Formula; Symmetry; System; Method; Remark; Result
SnTe (tin telluride); Pnma; Sn and Te on each other's sites, charge: 0; r2SCAN+rVV10; -; energy cost of swapping two nearby atoms 2.02 eV
Al1 Co2 Sb1 Ta2(001) surface; I-42d; terminated by a half layer of Co over Ta2AlSb; DFT-r2SCAN; -; calculated surface gap 0.00 eV
α-beryllium oxide; -; self-trapped hole; DFT-r2SCAN; -; "self-trapping energy 0.62 eV; energy level above the valence band maximum 2.96 eV; energy cost of the lattice distortion 2.34 eV"
monoclinic zirconia; -; diffusion of the Sn(Zr)-V(Zr) complex, 4- charge state; DFT-r2SCAN; -; "migration energy along [0 0 1] 2.37 eV; highest saddle-point energy for solute jumps 2.37 eV; upper-bound estimate of the (1 0 0) in-plane migration energy barrier 2.73 eV; upper-bound estimate of the three-dimensional migration energy barrier 3.47 eV"
orthorhombic calcium hydride; -; Y-for-Ca substitution, in the growth that favours it most; r2SCAN with HSE06 band edges; -; formation energy with the Fermi level at midgap -0.63 eV
HfSiO4; I41/amd; Si vacancy; PBE0; "v_Si(0) can rearrange into a lower defect; v_Si can rearrange into a lower defect"; transition level ε(0/−) measured from the VBM 2.68 eV
4H-silicon carbide; P6_3mc; P-for-C substitution complexed with a Si-site vacancy; DFT-HSE06; "P_C–v_Si can rearrange into a lower defect; v_Si(-4) may not be converged; v_Si can rearrange into a lower defect"; binding energy for Fermi level at the conduction band minimum (energy released on pairing) 3.94 eV
Ag3 S2 Se2 V1(010) surface; Cmm2; terminated by a half layer of Ag over S; r2SCAN+rVV10; -; calculated surface gap 0.41 eV
As7 Ga8 P1(110) surface; F-43m; terminated by Ga4As4 over Ga4As3P, from the bulk band edges; DFT-r2SCAN; -; electron affinity (EA) 4.04 eV
MgFeSi2O6; C2/c; (110) surface, ending in O over Fe, from the bulk band edges; r2SCAN+U; -; electron affinity (EA) 2.88 eV
Al1 In1 N2; Pna2_1; O-for-N substitution, site 4a at 0.06 0.6 0.35; r2SCAN with HSE06 band edges; -; "transition level ε(+/0) measured from the VBM 2.75 eV; transition level ε(+/0) measured down from the CBM 0.03 eV"
sphalerite (zinc sulfide); -; Al-for-Zn substitution complexed with a Zn-site vacancy; DFT-HSE06; the host may rearrange around Al_Zn–v_Zn(+1); "transition level ε(+/−) measured from the VBM 0.61 eV; transition level ε(+/−) measured down from the CBM 2.76 eV"
Ga1 Ir2 Nb2 Sb1; I-42d; Ga-site vacancy; DFT-HSE06; -; "transition level ε(2+/+) measured from the VBM 0.38 eV; transition level ε(2+/+) measured down from the CBM 0.60 eV"
C5H3ClCuNS(100) surface; P2_1/c; terminated by Cl over H; r2SCAN+rVV10; -; surface energy γ 0.13 J/m^2
Ca3Ga2P4; C2/c; interstitial H, in the growth that favours it most; r2SCAN with HSE06 band edges; -; formation energy with the Fermi level at midgap 0.93 eV
N1 Nb4 Ni2; Fd-3m; dilute O-for-N substitution; DFT-r2SCAN; with a chemical potential of -3.5 eV for the replaced atom; solution energy relative to the elemental solute -4.57 eV
SrAl4O7 (strontium dialuminate); C2/c; Ti-for-Al substitution, site 8f at 0.17 0.09 0.79; DFT-HSE06; -; "transition level ε(+/0) measured from the VBM 3.91 eV; transition level ε(+/0) measured down from the CBM 1.64 eV"
BaZn(CN2)2; Pbca; -; DFT-r2SCAN; -; formation energy from the elements -0.58 eV/atom
Ba3 F2 O5 Sc2(100) surface; I4/mmm; terminated by Ba3 F2 O5 Sc2 over Ba3 F2 O5 Sc2, from the bulk band edges; DFT-r2SCAN; -; ionization potential (IP) 4.20 eV
CsOH·3H2O(100) surface; P2_1/c; terminated by 2 H over 2 O and, on the other side, terminated by 2 H over OH; r2SCAN+rVV10; -; "mean surface energy γ 0.33 J/m^2; filled surface-state position with respect to the VB maximum 0.22 eV; onset of empty surface states below the bulk CB edge 0.23 eV; azimuthally averaged mean surface stress (tensile > 0) 0.3 N/m"
GdTi0.875Sc0.125O3; Pnma; random alloy; r2SCAN+U; -; average volume per atom 11.9 Å^3/atom
black zinc diphosphide; -; Si-for-P substitution, site 4e at 0.08 0.74 0.89, in the growth that favours it most; r2SCAN with HSE06 band edges; -; "charge-state 0 formation energy (EF at the VB maximum) 1.28 eV; charge-state -1 formation energy (EF at the VB maximum) 2.21 eV"
La1 Pt2 Sr1(011) surface; Amm2; terminated by a half layer of La over Sr; DFT-r2SCAN; -; electron work function 2.68 eV
B1 Cl20 Cs3 Zr7(01-12) surface; R-3c; terminated by Cl over Cl, from the bulk band edges; r2SCAN+rVV10; -; ionization potential (IP) 4.51 eV